Lu5ScIrO12 (space group P1, #1) by mBEEF (remark: doubtful: it includes the strain energy of another functional's geometry) → enthalpy of mixing ΔH_mix from the R-3 end members Sc6IrO12 and Lu6IrO12 2.149 meV/atom